Simulation summary

interstitial hydrogen in amorphous indium silicon oxide (In:Si = 14:1), Fermi level at the conduction band edge, relative to ½H2
functional: r²SCAN
remark: a learned potential made the glass; not checked against measurements; some of its traps are shallow in r2SCAN, and may ionise in a larger cell
std. dev. of formation energy over sites, q = -1: 0.45 eV

Cl-for-O substitution in amorphous Ga-Zn oxide with 2 Ga to every 1 Zn, E_F = E_C, with ½Cl2 and ½O2 as reference states
functional: HSE06
remark: a learned potential made the glass; not checked against measurements
std. dev. of formation energy over sites, q = +1: 0.55 eV